Simulation summary

orthorhombic In3PAsSb(100) slab (Imm2, orthorhombic), 8.7 Å thick film / LAK (remark: doubtful: it includes the strain energy of another functional's geometry) / surface energy per unit area 0.52 J m-2
HgCdS2 (P63mc), (10-10) surface, 3.6 Å film / PBEsol / surface energy per unit area 0.25 J m-2
trigonal PtNiTe2(10-10) slab (P-3m1, trigonal), 14.5 Å thick film / PBE / surface energy per unit area 0.40 J m-2
trigonal MgCdSSe(11-20) slab (P3m1, trigonal), 12.5 Å thick film / MS2 (remark: doubtful: it includes the strain energy of another functional's geometry) / surface energy per unit area 0.39 J m-2
tetragonal BaYAs(100) slab (I4/mmm, tetragonal), 4.5 Å thick film / PET-OMat-S (machine-learned potential) / surface energy per unit area 0.09 J m-2
orthorhombic ordered W0.75Mo0.25(010) slab (Immm, orthorhombic), 8.9 Å thick film / EAM (force field) / surface energy per unit area 2.46 J m-2
WC-type TaN(11-20) slab, 7.3 Å thick film / PBEsol / surface energy per unit area 3.46 J m-2
monoclinic ordered In0.8Al0.2Sb(010) slab (Cm, monoclinic), 6.9 Å thick film / PBEsol / surface energy per unit area 0.49 J m-2
C54 TiSi2(001) slab (Fddd, orthorhombic), 4.3 Å thick film / LDA (remark: doubtful: it includes the strain energy of another functional's geometry) / surface energy per unit area 2.12 J m-2
Heusler FeCo2Ge (Fm-3m), (110) surface, 6.1 Å film / PBE / surface energy per unit area 1.67 J m-2
orthorhombic PdSeS(010) slab (P2_12_12_1, orthorhombic), 8.6 Å thick film / PBE (remark: doubtful: it includes the strain energy of another functional's geometry) / surface energy per unit area 0.49 J m-2
trigonal PtCu2(11-20) slab (P-3m1, trigonal), 6.7 Å thick film / PBE / surface energy per unit area 1.73 J m-2